Simulation summary

Within r2SCAN, TiNbMo6 [Amm2] is found to have an average volume per atom of 15.9 Å^3/atom.
NbS$_{2}$ (niobium disulfide) [#166] was studied in rVV10, where its electronic DOS in a window of about ±0.4 eV centered on the Fermi energy equals 0.551 states/eV per atom.
Fe3Al [Fm-3m] (+1% biaxial strain in the (001) plane) was studied in r2SCAN, where its average volume per atom equals 11.9 Å^3/atom.
V$_{2}$NiSi$_{2}$ [#71] was studied in PBEsol, where its average volume per atom equals 12.4 Å^3/atom.
Within r²SCAN+D3(BJ), Na2ThBr5Cl [Cm] is found to have an average bond length from Br to its 3 closest atoms of 2.918 Å and an average bond length from Cl to its 3 closest atoms of 2.780 Å.
AlGeO$_{3}$ [#162] was studied in r2SCAN, where its formation energy from the elements equals -2.46 eV atom⁻¹.
Li$_{2}$MnSnSe$_{4}$ [#82] (-3% equibiaxial strain in (001)) was studied in PBEsol+U+SOC, where its maximum local spin moment equals 4.561 μ_B and its largest single-atom μ$_{orb}$ (magnitude) equals 0.006 μ_B.
ordered In$_{0.8}$Al$_{0.2}$P [#44] was studied in HSE03, where its directionally averaged hole effective mass (harmonic mean) equals 0.238 m_0.
Within rVV10, CdSn2Br6 [C2/m] is found to have a ρ of 4.964 g/cm^3, a mean nearest-neighbor separation of 2.851 Å, a lattice constant a of 14.77 Å, a cell parameter along the b axis of 4.212 Å, a length of lattice vector c of 8.926 Å and an angle between the a and c axes of the conventional cell of 91.97 °.
Within vdW-DF-cx, K2LaYTe4 [P2/m] is found to have a formation energy from the elements of -1.52 eV atom⁻¹.
B2 CoFe [Pm-3m] was studied in HSE06 (remark: without LO-TO splitting), where its ω$_{max}$(Γ) equals 275 cm-1.
VNO [#14] was studied in BLYP+U, where its average volume per atom equals 9.7 Å^3/atom.